First-principles data

| Crystal | Symmetry | Case | Method | E_vac − E_F [eV] | expt. |
|---|---|---|---|---|---|
| chromium diboride(0001) | #194 | top layer 2 B, then Cr | r2SCAN meta-GGA | 6.41 | CrB2 (P6/mmm): work function 3.36 eV |
| YCrB4(010) | #55 | top layer 2 B, then Y | r2SCAN meta-GGA | 4.20 | - |